gaseous SiF4(NH3)⁺, doublet, in loosely held pieces, cation of: amminetetrafluorosilicon
functional: ωB97X-D3(BJ)
shortest Si-F distance: 1.556 Å
Si-N distance: 4.343 Å